Computed values

formula; symmetry; method; bulk modulus [GPa]
VHfO4; No. 109; GGA-PBEsol; 224
SnAlSc; No. 63; PET-OMat-S (machine-learned potential); 68
Ta2NiPdAl2; C2/m; GGA-PBEsol; 202
inverse perovskite InLa3N; -; PET-OMAD-S (machine-learned potential); 66
Ga3Pd2; No. 164; PET-OMat-S (machine-learned potential); 98
L12 Cu3Ag; -; PET-OMAD-S (machine-learned potential); 146
Zr3MgN; No. 221; LDA; 144
Hg7Se6Te; No. 160; MACE-MPA-0 (machine-learned potential); 39
Al7Rh; No. 123; r²SCAN; 117
CuLa2Si; No. 47; HSE06; 56
ordered Zr0.5Ti1.5ZnN; No. 6; GGA-PBEsol; 143
Ga2Cd2AgCuSe6; No. 1; GGA-PBEsol; 59